O vacancy near the amorphous ZrO₂/amorphous Al₂O₃ interface, 0.9 Å from interface 1 in a-Al₂O₃, coordinated by 2 Al and 1 Zr / TASK (remark: one site in one model; a metastable level in HSE06; includes a wider rearrangement of the stack; not converged with the cell's size; the same calculation in HSE06 missed its lab check) / thermodynamic charge-state transition energy (+1/0) measured from the valence band top of amorphous ZrO₂ 3.53 eV